Relaxed structures from a DFT study of the aqueous cleavage of the Si-O bond of SiF3-OGe(OH)3 (a cluster model of SiGe's oxide) by HF with H3O⁺; 3 further explicit waters, its parts already together

They can include metastable forms and fragments. Learned potentials proposed many of the starting structures.

The products' complex (4 F, 1 Ge, 13 H, 8 O and 1 Si atoms, charge +1, singlet), relaxed in B3LYP-D4 in a continuum of water:
27
pbc="F F F"
O -1.023 -0.518 2.173
Ge -1.497 1.051 1.478
O -2.949 1.565 2.345
O -0.104 2.142 1.724
O -1.619 1.073 -0.281
Si -0.705 -1.9 -2.051
F -0.814 -2.89 -0.719
F -0.558 -3.176 -3.041
F -0.488 -0.84 -3.315
F -2.204 -1.316 -1.777
O 1.792 1.089 -1.831
O 2.102 1.167 0.788
O 0.679 -1.186 -1.311
O 1.328 -1.297 1.132
H -1.754 -1.157 2.232
H -3.391 2.319 1.919
H -0.02 2.477 2.633
H 1.097 -0.319 -1.638
H 2.586 1.085 -2.392
H 1.279 1.637 1.166
H 1.203 1.767 -2.204
H 2.047 1.242 -0.216
H 1.952 0.186 0.994
H 1.807 -2.042 1.53
H 0.945 -1.354 -0.328
H 0.481 -1.165 1.635
H -2.172 0.359 -0.646
